Calculated properties

EuSbO4 [P21/c]
functional: r2SCAN+rVV10
shear modulus of elasticity: 71 GPa
modulus of elasticity: 185 GPa